Simulation summary

Formula & Case & Method & Remark & Mean initial-state Sn 3d binding-energy shift (relative to the mean line inside the rutile SnO2) [eV] & Lowest initial-state Sn 3d binding-energy shift (relative to the mean line inside the rutile SnO2) [eV] & Highest initial-state Sn 3d binding-energy shift (relative to the mean line inside the rutile SnO2) [eV] \\
\hline
amorphous SiO2 on rutile SnO2(101) & model's 4 Sn atoms bonded to five O in the rutile SnO2 in a stack & PBEsol on HSE06 geometries & atoms' shifts narrowly missed their lab check; one small model of the interface & 0.52 & 0.00 & 0.77 \\